Task: estimate the optB88-vdW//rev-vdW-DF2 result for the reaction Ti(C2H5)(CH3)Cl2* + H* → Ti(CH3)Cl2* + C2H6* on Al-terminated γ-TiAl(110) (remark: the same calculation in rev-vdW-DF2 missed its lab check; a much lower path may exist).
Answer: barrier height from the separately adsorbed reactants 1.37 eV

Task: estimate the HSE06 on r2SCAN geometries result for a Zn atom (bonded to 5 O at 2.01 to 2.33 Å) in amorphous In-Ga-Zn oxide (In:Ga:Zn = 4:2:3) (defect-free, quenched sample 3) (remark: such values missed their lab check; a learned potential made the glass).
Answer: nuclear quadrupole coupling constant C_Q of ⁶⁷Zn 35.8 MHz

Task: estimate the B3LYP-D4/C-PCM with no outer waters result for [SnF3(H2O)3]+ in aqueous media (octahedral, singlet).
Answer: Sn–F bond length 1.957 Å, shortest Sn–O(water) distance 2.148 Å and Sn–H2O bond length (max) 2.156 Å

Q: What does ωB97M-V//ωB97X-D3(BJ) give for the gas-phase ion-pair formation e⁻ + (SiMeCl2)2 → CH3SiCl2SiCl2⁻ + CH3⁺ + e⁻ (parent molecule: 1,1,2,2-tetrachloro-1,2-dimethyldisilane) (remark: not checked against measurements)?
A: The minimum energy thermochemically required for the reaction at 0 K is 10.65 eV.

Task: estimate the LAK on r2SCAN geometries result for F-doped SnO2 (P42/mnm, 1.04% of O sites substituted, 5.7×10²⁰ cm⁻³) (periodic array of neutral dopants, at the undoped r2SCAN lattice, no spin-orbit coupling) (remark: not checked against measurements).
Answer: εF − εc 0.853 eV

Q: What does r²SCAN give for osmium at the aluminum position in 2H-AlN (in its lowest form at each charge) (remark: not checked against measurements)?
A: The acceptor ionization energy (0/1-) is 3.35 eV, the ∂(ε(0/-1) − E_VBM)/∂P is 10 meV/GPa and the ∂(E_CBM − ε(0/-1))/∂P is 32 meV/GPa.

Q: What does PBEsol give for Zr-substituted Al0.75Sc0.25N in the rocksalt structure (cation-site occupancy: 12.5% Zr, 4.17% compensating vacancies) (stress-free, one quasi-random Al28Sc12Zr6N48 cell) (remark: not checked against measurements)?
A: The unit-cell dimension a is 4.260 Å.

Q: What does B2GP-PLYP-D3(BJ)//ωB97X-D3(BJ) give for the process CH2BrI(g) + e⁻ → CHBrI(g) + H⁺(g) + 2e⁻ (remark: this method's mean absolute error is over its lab check's limit)?
A: The minimum energy thermochemically required for the reaction at 0 K is 17.61 eV.